Calculated properties

Formula & Symmetry & System & Theory & Remark & Result \\
\hline
Sr6HfO8 & Fm-3m & - & r2SCAN & - & m_e* 0.51 m_e \\
Sc2O & P-3m1 & (11-20) surface, 4.8 Å film & PBEsol & - & surface energy 1.40 J/m² \\
LaIrSbO & P4/nmm & (100) surface plane, 8.4 Å film & vdW-DF-C09 & doubtful: it includes the strain energy of another functional's geometry & surface energy 1.38 J/m² \\
Ca2Cu3 & - & (10-10) film, about 11 Å thick, with Sr for the outermost Ca & HSE06 & - & work function 2.83 eV \\
Rh6SnSb & Fm-3m & V_{Rh} (q = 0) defect, 32-atom cell & r2SCAN & - & avg. 1NN radial relaxation around the defect (+ outward, − inward) -0.011 Å; largest displacement of a host atom 0.065 Å \\
HfCuGe2 & P4/nmm & (100) surface plane, 3.8 Å film & r2SCAN & - & mean density of states in a window of roughly ±0.2 eV centred on E_F 0.413 states/eV per atom \\
PdPtGe & P63mc & V_{Ge} (q = 0) defect, 36-atom cell & r2SCAN & - & avg. 1NN radial relaxation around the defect (+ outward, − inward) -0.057 Å; largest displacement of a host atom 0.131 Å \\
Mg3AgIn & Pm-3m & V_{Mg} (q = 0) defect (14-fold site), 30-atom cell & r2SCAN & - & mean density of states in a window of roughly ±0.4 eV centred on E_F 0.318 states/eV per atom \\
Ca6SnSiNF & F-43m & - & HSE06 & - & heat of formation -1.22 eV/atom \\
Nb3WAl2C2 & P3m1 & P_{C} defect (next to 6 Nb), 1 in 8 & r2SCAN & - & lattice parameter a 3.125 Å; lattice parameter c 13.77 Å; ⟨d_NN⟩ (dopant site, 6-fold coordination) 2.324 Å; volume change per atom 2.560 % \\
Rb2ReBr6 & Fm-3m & - & PBEsol & not the ground state & shear modulus (VRH average) 7.02 GPa; VRH Young's modulus 17.88 GPa; stiffness matrix element C11 20.00 GPa; stiffness matrix element C12 9.79 GPa; stiffness matrix element C44 8.69 GPa; max. atomic spin moment m_s 2.298 μB \\
Sn2HfSiO6 & R3 & sheet, 3 layers & rVV10 & doubtful & electron affinity χ 2.62 eV \\